DFT results

* Eu2OsH6 in Fm-3m: r²SCAN shifted to the HSE06 gap static index of refraction (electronic only) 2.39, ε<sub>∞</sub> 5.69, real part of the complex refractive index at 589 nm 2.95, threshold energy for direct absorption of 1 per micrometer 2.16 eV, computed optical absorption onset relative to E<sub>g</sub> 0.09 eV, threshold energy for direct absorption of 10 per micrometer 2.27 eV
* Rb2H(BH4) in Imm2: r²SCAN shifted to the HSE06 gap static index of refraction (electronic only) 1.60, ε<sub>∞</sub> 2.56, real part of the complex refractive index at 589 nm 1.63, zero-frequency electronic birefringence Δn(0) 0.008, Δn at 589 nm 0.011, Abbe no. 25
* ordered Sn<sub>0.5</sub>Ge<sub>0.5</sub>S in Pm, no. 6: r²SCAN+rVV10 shifted to the HSE06 gap static index of refraction (electronic only) 3.53, ε<sub>∞</sub> 12.4, real part of the complex refractive index at 589 nm 4.30, zero-frequency electronic birefringence Δn(0) 0.331, Δn at 589 nm 1.097, threshold energy for direct absorption of 1 per micrometer 1.16 eV
* AgBiS<sub>2</sub> in R-3m, no. 166: r²SCAN+rVV10 shifted to the HSE06 gap static index of refraction (electronic only) 2.85, ε<sub>∞</sub> 8.10, real part of the complex refractive index at 589 nm 3.21, zero-frequency electronic birefringence Δn(0) 0.044, Δn at 589 nm 0.049, threshold energy for direct absorption of 1 per micrometer 2.68 eV
* C<sub>5</sub>H<sub>5</sub>BrCuIN<sub>2</sub> in P2<sub>1</sub>/c, no. 14: r²SCAN+rVV10 shifted to the HSE06 gap static index of refraction (electronic only) 1.98, ε<sub>∞</sub> 3.92, real part of the complex refractive index at 589 nm 2.06, zero-frequency electronic birefringence Δn(0) 0.168, Δn at 589 nm 0.195, Abbe no. 16
* Tl<sub>2</sub>PmSmSe<sub>4</sub> in P2/m, no. 10: r²SCAN+rVV10 shifted to the HSE06 gap static index of refraction (electronic only) 2.74, ε<sub>∞</sub> 7.48, real part of the complex refractive index at 589 nm 3.00, zero-frequency electronic birefringence Δn(0) 0.053, Δn at 589 nm 0.069, threshold energy for direct absorption of 1 per micrometer 2.69 eV
* K<sub>2</sub>Pd(CN)<sub>4</sub> in P2<sub>1</sub>/c, no. 14: r²SCAN shifted to the HSE06 gap static index of refraction (electronic only) 1.62, ε<sub>∞</sub> 2.62, real part of the complex refractive index at 589 nm 1.64, zero-frequency electronic birefringence Δn(0) 0.245, Δn at 589 nm 0.260, Abbe no. 37
* TlScGeCl6 in P312: r²SCAN+rVV10 shifted to the HSE06 gap static index of refraction (electronic only) 1.95, ε<sub>∞</sub> 3.81, real part of the complex refractive index at 589 nm 2.02, zero-frequency electronic birefringence Δn(0) 0.051, Δn at 589 nm 0.067, Abbe no. 19
* Cs<sub>3</sub>Mn<sub>2</sub>H<sub>9</sub> in P6<sub>3</sub>/mmc, no. 194: r²SCAN shifted to the HSE06 gap static index of refraction (electronic only) 1.82, ε<sub>∞</sub> 3.31, real part of the complex refractive index at 589 nm 1.97, zero-frequency electronic birefringence Δn(0) 0.307, Δn at 589 nm 0.564, threshold energy for direct absorption of 1 per micrometer 2.48 eV
* RbNa<sub>2</sub>BiCl<sub>6</sub> in R3, no. 146: r²SCAN shifted to the HSE06 gap + SOC static index of refraction (electronic only) 1.80, ε<sub>∞</sub> 3.25, real part of the complex refractive index at 589 nm 1.87, zero-frequency electronic birefringence Δn(0) 0.012, Δn at 589 nm 0.016, Abbe no. 17
* TlYSiS<sub>4</sub> in P2<sub>1</sub>/m, no. 11: r²SCAN+rVV10 shifted to the HSE06 gap static index of refraction (electronic only) 2.39, ε<sub>∞</sub> 5.72, real part of the complex refractive index at 589 nm 2.50, zero-frequency electronic birefringence Δn(0) 0.063, Δn at 589 nm 0.073, Abbe no. 17
* C13H14FNO6 in P-1: r²SCAN+rVV10 shifted to the HSE06 gap static index of refraction (electronic only) 1.69, ε<sub>∞</sub> 2.85, real part of the complex refractive index at 589 nm 1.73, zero-frequency electronic birefringence Δn(0) 0.190, Δn at 589 nm 0.228, Abbe no. 22
* rhombohedral K2LiAlF6 in R-3m: r²SCAN shifted to the HSE06 gap static index of refraction (electronic only) 1.40, ε<sub>∞</sub> 1.97, real part of the complex refractive index at 589 nm 1.41, zero-frequency electronic birefringence Δn(0) 0.001, Δn at 589 nm 0.001, Abbe no. 140 [experimental value: K2LiAlF6 (phase not stated): refractive index 1.39 (single crystal, at 589 nm, along c)]
* Pu<sub>2</sub>OBr<sub>3</sub> in C2/m, no. 12: r²SCAN+rVV10 shifted to the HSE06 gap static index of refraction (electronic only) 2.73, ε<sub>∞</sub> 7.46, real part of the complex refractive index at 589 nm 1.86, zero-frequency electronic birefringence Δn(0) 0.804, Δn at 589 nm 1.034, threshold energy for direct absorption of 1 per micrometer 0.94 eV
* Na<sub>3</sub>Cd<sub>2</sub>NpS<sub>6</sub> in C2/m, no. 12: r²SCAN shifted to the HSE06 gap static index of refraction (electronic only) 2.50, ε<sub>∞</sub> 6.24, real part of the complex refractive index at 589 nm 2.88, zero-frequency electronic birefringence Δn(0) 0.200, Δn at 589 nm 0.742, threshold energy for direct absorption of 1 per micrometer 1.70 eV
* LiTlPu<sub>2</sub>O<sub>8</sub> in Cmmm, no. 65: r²SCAN shifted to the HSE06 gap static index of refraction (electronic only) 2.37, ε<sub>∞</sub> 5.62, real part of the complex refractive index at 589 nm 2.75, zero-frequency electronic birefringence Δn(0) 0.610, Δn at 589 nm 1.313, threshold energy for direct absorption of 1 per micrometer 2.47 eV